Simulation summary

In4 Ir1 [P4/mmm] was studied in r²SCAN, where its volume equals 24.5 Å³/atom. Ce2 Co3 Fe1 [R-3m] (no spin) was studied in PBE, where its volume equals 14.8 Å³/atom. Within r²SCAN, Na2 O3 Pb1 [C2/m] is found to have a volume of 13.0 Å³/atom. Ta2As [Pnma] was studied in r²SCAN, where its volume equals 16.8 Å³/atom. Be1 Cr12 Ge1 O21 [R-3] was studied in r2SCAN+U, where its volume equals 9.7 Å³/atom. Ni1 O6 Sr2 Ta1 [I4/m] was studied in r2SCAN+U, where its volume equals 12.1 Å³/atom. Ba1 F10 Zr2 [C2/c] was studied in PBE0, where its volume equals 20.1 Å³/atom. Within r2SCAN+rVV10, Cu2MgO4 [R-3m] is found to have a volume of 9.6 Å³/atom.